Calculated properties

[r2SCAN] rhombohedral Ni2Be3Si (R3m, #160): intraband plasma energy at the r2SCAN level = 3.51 eV, r2SCAN square-wire resistivity ρ (w = 8 nm, T = 300 K) = 43.8 μΩ·cm, Ziman resistivity ρ_e-ph at T = 77 K (r²SCAN) = 2.92 μΩ·cm, electron transport lifetime τ_tr at 300 K (Drude model, r2SCAN) = 15.8 fs, temperature coefficient of resistivity (TCR) due to electron-phonon scattering at 300 K = 0.407 % per K, ρ_max/ρ_min over crystal directions in r2SCAN = 1.03
[the bands' velocities (r2SCAN, with PBEsol's spin-orbit correction)] rhombohedral Zr3Os4Al (R-3m, #166), spin-orbit: if heavy: intraband plasma energy at the r2SCAN level = 3.86 eV
[r2SCAN] Hf4AlC2 (Cmcm): intraband plasma energy at the r2SCAN level = 3.61 eV, r2SCAN square-wire resistivity ρ (w = 8 nm, T = 300 K) = 27.9 μΩ·cm, phonon contribution to the electrical resistivity at 77 K (Ziman formula) = 4.55 μΩ·cm, electron transport lifetime τ_tr at 300 K (Drude model, r2SCAN) = 11.5 fs, phonon-limited (1/ρ)(dρ/dT) at T = 300 K from r2SCAN = 0.407 % per K, ρ_max/ρ_min over crystal directions in r2SCAN = 2.35
[the bands' velocities (r2SCAN, with PBEsol's spin-orbit correction)] cubic PdPtCu6 (Fm-3m, #225), spin-orbit: if heavy: intraband plasma energy at the r2SCAN level = 6.18 eV
[r2SCAN] orthorhombic ScHfN2 (Pmmn, #59): intraband plasma energy at the r2SCAN level = 6.45 eV, r2SCAN square-wire resistivity ρ (w = 8 nm, T = 300 K) = 20.0 μΩ·cm, Ziman resistivity ρ_e-ph at T = 77 K (r²SCAN) = 0.90 μΩ·cm, electron transport lifetime τ_tr at 300 K (Drude model, r2SCAN) = 9.7 fs, phonon-limited (1/ρ)(dρ/dT) at T = 300 K from r2SCAN = 0.471 % per K, ρ_max/ρ_min over crystal directions in r2SCAN = 1.19
[the bands' velocities (r2SCAN, with PBEsol's spin-orbit correction)] hexagonal Sc3BiSb2 (P6_3/mmc, #194): intraband plasma energy at the r2SCAN level = 2.24 eV
[the bands' velocities (r2SCAN, with PBEsol's spin-orbit correction)] cubic Ac4InTe3 (Pm-3m, #221): intraband plasma energy at the r2SCAN level = 2.66 eV
[r2SCAN] orthorhombic Ti5B4C3 (Cmmm, #65): intraband plasma energy at the r2SCAN level = 3.33 eV, r2SCAN square-wire resistivity ρ (w = 8 nm, T = 300 K) = 30.6 μΩ·cm, Ziman resistivity ρ_e-ph at T = 77 K (r²SCAN) = 2.45 μΩ·cm, electron transport lifetime τ_tr at 300 K (Drude model, r2SCAN) = 15.5 fs, phonon-limited (1/ρ)(dρ/dT) at T = 300 K from r2SCAN = 0.465 % per K, ρ_max/ρ_min over crystal directions in r2SCAN = 2.35
[r2SCAN] orthorhombic Sc3Hf3Os4Ir2 (Pmm2, #25): intraband plasma energy at the r2SCAN level = 4.53 eV, r2SCAN square-wire resistivity ρ (w = 8 nm, T = 300 K) = 15.8 μΩ·cm, Ziman resistivity ρ_e-ph at T = 77 K (r²SCAN) = 0.45 μΩ·cm, Drude scattering time τ at 300 K = 82.4 fs, phonon-limited (1/ρ)(dρ/dT) at T = 300 K from r2SCAN = 0.367 % per K, ρ_max/ρ_min over crystal directions in r2SCAN = 1.29
[r2SCAN] Sc5O7 (C2/m): intraband plasma energy at the r2SCAN level = 2.48 eV, r2SCAN square-wire resistivity ρ (w = 8 nm, T = 300 K) = 42.7 μΩ·cm, Ziman resistivity ρ_e-ph at T = 77 K (r²SCAN) = 2.86 μΩ·cm, electron transport lifetime τ_tr at 300 K (Drude model, r2SCAN) = 14.2 fs, phonon-limited (1/ρ)(dρ/dT) at T = 300 K from r2SCAN = 0.480 % per K, ρ_max/ρ_min over crystal directions in r2SCAN = 6.27
[the bands' velocities (r2SCAN, with PBEsol's spin-orbit correction)] tetragonal ScHf7Os8 (P4/mmm, #123): intraband plasma energy at the r2SCAN level = 4.05 eV
[the bands' velocities (r2SCAN, with PBEsol's spin-orbit correction)] cubic OsIr7Al8 (Pm-3m, #221), spin-orbit: if heavy: intraband plasma energy at the r2SCAN level = 4.33 eV